DFT results

amorphous InGaZnO$_{4}$, O atom (bonded to 2 In and 1 Zn; 3.20 Å from the defect) at an O vacancy holding one H (charge -1; as H on metal; the missing O was bonded to 1 In, 1 Ga and 1 Zn; nearest metals In at 1.8 Å, Zn at 1.9 Å, Ga at 2.1 Å, In at 2.7 Å and In at 3.5 Å) by r2SCAN meta-GGA (remark: such values missed their lab check; a learned potential made the glass; it may ionize in a larger cell; metals trap two of the electrons, and in HSE06 such forms are almost never as stable as charge +1) → ¹⁷O quadrupole coupling C_Q (eQV_zz/h) 4.99 MHz, EFG asymmetry parameter η 0.34
amorphous multicomponent oxide with In, Ga and Zn cations in a mole ratio of 2:2:1, O atom (of a hydroxyl; neighbours Ga at 1.89 Å (which has 4 O), Zn at 2.15 Å (5 O); H at 0.967 Å; 0.97 Å from the defect) at interstitial H (charge +1; as a hydroxyl; nearest metals Ga at 2.3 Å, Zn at 2.6 Å, Ga at 2.9 Å, In at 3.1 Å and Ga at 3.2 Å) by HSE06 on r2SCAN geometries (remark: such values missed their lab check; a learned potential made the glass; includes a lasting rearrangement of the glass) → ¹⁷O quadrupole coupling C_Q (eQV_zz/h) 7.39 MHz, EFG asymmetry parameter η 0.78
amorphous multicomponent oxide with In, Ga and Zn cations in a mole ratio of 4:2:3, O atom (bonded to 1 In and 2 Zn; 3.51 Å from the defect) at an O vacancy (charge 0; the missing O was bonded to 2 In and 2 Zn; nearest metals In at 2.1 Å, Zn at 2.1 Å, Zn at 2.6 Å, In at 3.2 Å and In at 3.5 Å) by LAK on r2SCAN geometries (remark: such values missed their lab check; a learned potential made the glass; it may ionize in a larger cell; includes a lasting rearrangement of the glass) → ¹⁷O quadrupole coupling C_Q (eQV_zz/h) 5.07 MHz
amorphous In-Ga-Zn oxide (In:Ga:Zn = 2:1:3), O atom (bonded to 1 In, 1 Ga and 2 Zn; to 2 In and 2 Zn without the defect; 2.79 Å from the defect) at an O vacancy (charge +2; the missing O was bonded to 1 In and 2 Zn; nearest metals Zn at 2.2 Å, Zn at 2.3 Å, In at 2.4 Å, Zn at 3.1 Å and In at 3.1 Å) by r2SCAN meta-GGA (remark: such values missed their lab check; a learned potential made the glass) → ¹⁷O quadrupole coupling C_Q (eQV_zz/h) -2.64 MHz, EFG asymmetry parameter η 0.34